## cobalt antimony sulfide in P2₁3, No. 198, neutral S-on-Co antisite (S_Co), supercell size: 24 atoms, reference: pure elements
LAK results
remark: doubtful: it includes the strain energy of another functional's geometry
formation enthalpy: 2.4 eV

## Ba₂Hf₇O₁₆ in R-3, No. 148, neutral vacant Hf site (Va_Hf) (6-fold site), supercell size: 25 atoms, reference: pure elements
PBEsol results
formation enthalpy: 18.7 eV

## vacancy-ordered double perovskite rubidium hexaiodoplatinate, neutral native I interstitial (Iᵢ), supercell size: 36 atoms, reference: pure elements
SevenNet-l3i5 (machine-learned potential) results
formation enthalpy: 0.7 eV

## Ti2Cd in I4/mmm, neutral Cd vacancy, 27-atom cell, Ti-rich
PBE results
formation enthalpy: 1.2 eV

## Zr₂NbMoN₄ in Pmm2, No. 25, neutral vacant Nb site (Va_Nb), supercell size: 32 atoms, reference: pure elements
r2SCAN results
formation enthalpy: 0.9 eV

## HfZrSi₂O₈ in I-4m2, No. 119, neutral vacant Si site (Va_Si) (site 2 of 2), supercell size: 36 atoms, reference: pure elements
PBEsol results
formation enthalpy: 15.4 eV

## LiAsSe₂ in C2/m, No. 12, neutral vacant Li site (Va_Li), supercell size: 32 atoms, reference: pure elements
PBEsol results
formation enthalpy: 2.9 eV

## zinc-blende GaN in F-43m, neutral H interstitial, 32-atom cell, Ga-rich
PBEsol results
remark: doubtful
formation enthalpy: 2.7 eV

## Sb2SSeTe in R3m, neutral S-on-Sb antisite (6-fold site), 35-atom cell, from the pure elements
PET-OMat-S+D3(BJ) (machine-learned potential) results
formation enthalpy: 1.7 eV

## Ge₅Si₃ in P3m1, No. 156, neutral O interstitial defect (Oᵢ), Si-rich case, periodic cell with 48 atoms
PBEsol results
formation enthalpy: -1.9 eV

## GaAl₃As₄ in Pm, No. 6, neutral vacant Al site (Va_Al) (site 3 of 6), supercell size: 32 atoms, reference: pure elements
r2SCAN results
remark: doubtful: it includes the strain energy of another functional's geometry
formation enthalpy: 4.4 eV

## cubic thallium iodide, neutral native I interstitial (Iᵢ), I-rich case, periodic cell with 32 atoms
PBEsol results
remark: doubtful
formation enthalpy: 1.3 eV